Calculated properties

r2SCAN + transition-state theory with a kT/h prefactor run on Si DB (back-bond neighbors: 1 Ge, 1 O, 1 Si) near the SiO₂/strained Si₀.₅Ge₀.₅(001) interface (in-plane lattice constant of Si), 0.7 Å into the Si0.5Ge0.5 from interface 2, total charge 0, reaction: Si-H + H′2 → Si-H′ + HH′ (remark: one path at one site in one model; the reactants have a lower arrangement; the same calculation in HSE06 missed its lab check) finished: log₁₀ of the forward reaction rate (s⁻¹) including zero-point energy at 125 °C = -6.4, log₁₀ of the forward reaction rate (s⁻¹) including zero-point energy at 400 °C = 1.7